Calculations on an isolated slab with 6 metal-atom layers built from bulk P42/nmc ZrO2 in the (001) orientation (orientation given for a 3.6 × 3.6 × 5.2 Å bulk cell, each surface carrying 1 adsorbed NH3 per 26 Å²) with HSE06 on r2SCAN+rVV10 geometries (remark: not checked against measurements; the film left that phase as it relaxed, and what it became depends on the search; sensitive to the arrangement of H) yield a magnitude of the vacuum-level offset between the two faces of 0.00 eV. Calculations on an unsupported 2-cation-layer Hf0.5Zr0.5O2 (001) slab cleaved from the monoclinic P21/c phase (Hf and Zr alternating plane by plane, 2 surface O swapped for 2 F apiece on each side of a cell of area 27 Å²) with r2SCAN on r2SCAN+rVV10 geometries (remark: not checked against measurements) yield a magnitude of the vacuum-level offset between the two faces of 0.06 eV. With LDA on r2SCAN+rVV10 geometries, we obtain for a freestanding (210) film of orthorhombic TiO2 (brookite, space group Pbca) with a thickness of 4 cation layers (orientation given for a 9.2 × 5.4 × 5.1 Å bulk cell, each surface carrying 4 adsorbed HF per 73 Å²) (remark: not checked against measurements; sensitive to the arrangement of H) a magnitude of the vacuum-level offset between the two faces of 0.00 eV.